First-principles data

- monoclinic β-Ga₂O₃ (C2/m) with 2.5% of the Ga atoms replaced by Si (9.5×10²⁰ cm⁻³), periodic array of neutral dopants, site beside 4 O, at the undoped r2SCAN lattice: r²SCAN (remark: the same calculation in HSE06 missed its lab check) change from spin-orbit coupling in the optical effective mass (undoped host with as many electrons in rigid bands) 0.0 %
- heavily phosphorus-doped Si₃Ge (P-4m2, doping concentration 7.5 × 10²⁰ cm⁻³, 2.08% of the Si sublattice), ordered alloy, periodic array of neutral dopants, site beside 4 Si, at the undoped r2SCAN lattice, site symmetry -42m: r²SCAN (remark: the same calculation in HSE06 missed its lab check; another form is close in energy, and other methods may prefer it) change from spin-orbit coupling in the optical effective mass (undoped host with as many electrons in rigid bands) 0.0 %
- SiGe (F-43m) at a substitutional Bi doping level of 3.7×10²⁰ cm⁻³ (Ge-site dopant fraction x = 1.56%), ordered alloy, periodic array of neutral dopants, at the undoped r2SCAN lattice: r²SCAN (remark: the same calculation in HSE06 missed its lab check) change from spin-orbit coupling in the optical effective mass (undoped host with as many electrons in rigid bands) 0.0 %
- InAs (F-43m) at a substitutional Se doping level of 5.6×10²⁰ cm⁻³ (As-site dopant fraction x = 3.12%), periodic array of neutral dopants, at the undoped r2SCAN+rVV10 lattice: r²SCAN (remark: the same calculation in HSE06 missed its lab check) change from spin-orbit coupling in the optical effective mass (undoped host with as many electrons in rigid bands) 0.0 %
- tellurium-doped Si₃Ge (P-4m2) with [Te_Ge] = 1.5×10²¹ cm⁻³ (12.5% of that sublattice), ordered alloy, periodic array of neutral dopants, at the undoped r2SCAN lattice: r²SCAN (remark: the same calculation in HSE06 missed its lab check) change from spin-orbit coupling in the optical effective mass (undoped host with as many electrons in rigid bands) 0.0 %
- bulk ZnO (P63mc) in which hydrogen occupies 2.78% of the oxygen positions (impurity density 1.2×10²¹ cm⁻³), periodic array of neutral dopants, at the undoped r2SCAN lattice, site symmetry 3m: r²SCAN (remark: the same calculation in HSE06 missed its lab check; another form is close in energy, and other methods may prefer it) change from spin-orbit coupling in the optical effective mass (undoped host with as many electrons in rigid bands) 0.0 %
- 1.56 at.% Te-substituted Si (Fd-3m, impurity density 7.7×10²⁰ cm⁻³), periodic array of neutral dopants, at the undoped r2SCAN lattice: r²SCAN (remark: the same calculation in HSE06 missed its lab check) change from spin-orbit coupling in the optical effective mass (undoped host with as many electrons in rigid bands) 0.0 %
- ZnO:Hf (P6_3mc, N_Hf = 5.9×10²⁰ cm⁻³, substitutional on 1.39% of the Zn sublattice), periodic array of neutral dopants, at the undoped r2SCAN lattice: r²SCAN (remark: the same calculation in HSE06 missed its lab check) change from spin-orbit coupling in the optical effective mass (undoped host with as many electrons in rigid bands) 0.0 %